Computed values

Compound  Space group  System  Method  Migration barrier for Ca by vacancies in all three directions, by a learned potential [eV]
cubic Ca2Si  Fm-3m  ion: Ca, by: vacancy, directions: 3  a learned potential (on structures that it relaxed and DFT didn't)  0.46